Simulation summary

Task: estimate the hybrid DFT (HSE06) result for H hopping along O-Si⁴⁺-O at a Si(001)/SiO2 interface, model B (around 30: Si-O-Si 153° and 157°).
Answer: formation energy relative to the atom in crystalline Si 0.428 eV, energy change in the hop -0.0143 eV and migration barrier 1.20 eV

Q: What does r²SCAN (our DFT code, unrelaxed, spin orbit: False) give for a-Ti0.33(Si,Ge)0.67/Si0.5Ge0.5 contact sample 4 with In incorporated on Ge site 4 (layer 3, neighbouring atoms: 1 Ti, 1 Ge, 3 Si)?
A: The segregation energy from the bulk is -0.735 eV and the shift of the electron barrier is 0.487 eV.

Task: estimate the a tunnelling model on r²SCAN (VASP, relaxed) result for sulfur replacing silicon at site 2 (surrounded by 2 Ti and 3 Si) in atomic plane 1 of sample 6 of an amorphous Ti0.50Si0.50 contact on silicon.
Answer: log10 of the contact resistivity in Ω cm² -9.34

Q: What does PET-MAD (a learned potential) give for O2 on a Re monolayer on Ru(0001) under -3% strain with 3/4 ML of preadsorbed O?
A: The O2 dissociation barrier is 0.00 eV and the O2 dissociative adsorption energy is -6.87 eV.

Task: estimate the PET-MAD (a learned potential) result for oxygen on Tc(0001) at +3% strain.
Answer: O adsorption energy at 1/4 ML -4.91 eV, O adsorption energy from 1/4 to 1/2 ML -4.50 eV, O adsorption energy from 1/2 to 1 ML -4.07 eV and upright O vibration at 1/4 ML 510 cm⁻¹

Task: estimate the BEEF-vdW (VASP) result for O2 on Ir(111), with oxygen at 1/2 ML.
Answer: O2 dissociation barrier 0.32 eV, O2 dissociative adsorption energy -1.09 eV and work function before O2 arrives 6.44 eV

Q: What does r²SCAN (VASP, relaxed) give for the Si0.5Ge0.5/amorphous Ti0.50(Si,Ge)0.50 interface (sample 13) with B in place of Si at site 1 of layer 2 (neighboring atoms: 1 Ge and 3 Si)?
A: The segregation energy from the bulk is -0.18 eV, the shift of the electron barrier is 0.133 eV and the volume added by the dopant is -11.4 Å³.

Task: estimate the DFT (r2SCAN) result for the Σ19(331) GB of Rh with Si_i (site 2) + B_i (site 3) + B_Rh (loose site) + Si_Rh (tight site) in a 2× cell.
Answer: segregation energy per defect -0.445 eV, boundary energy 0.355 J/m², excess volume 1.46 Å and specific resistance 0.8767 fΩ m²

Task: estimate the the mean of r²SCAN and BEEF-vdW result for O adsorbed on monolayer Tc on Ir/Mo(110) under -3% strain.
Answer: O adsorption energy at 1/4 ML -5.84 eV, O adsorption energy from 1/4 to 1/2 ML -3.05 eV, O adsorption energy from 1/2 to 1 ML -2.36 eV, change in work function at 1/4 ML -0.027 eV, upright O vibration at 1/4 ML 487 cm⁻¹ and energy of swapping the top two layers under oxygen 0.61 eV/atom

Task: estimate the PET-MAD (a learned potential, unrelaxed) result for the S-doped a-Ti0.50(Si,Ge)0.50/Si0.5Ge0.5 interface (sample 1, dopant on Si site 1 in layer 1, coordination 1 Ti + 1 Ge + 3 Si).
Answer: segregation energy from the bulk -0.75 eV

Task: estimate the a tunnelling model on r²SCAN (our DFT code, on VASP's structure) result for Al for Ge in plane 2 (site 4, with 1 Ti, 3 Ge and 1 Si as neighbours) at a contact of amorphous Ti0.33(Si,Ge)0.67 on Si0.5Ge0.5, sample 4.
Answer: log10 of the contact resistivity in Ω cm² -9.17

Task: estimate the BEEF-vdW (Quantum ESPRESSO) result for the O-covered Co–Cu–Co(0001) surface under a strain of +3%.
Answer: O adsorption energy at 1/4 ML -2.81 eV, O adsorption energy from 1/4 to 1/2 ML -2.20 eV and change in work function at 1/4 ML 0.33 eV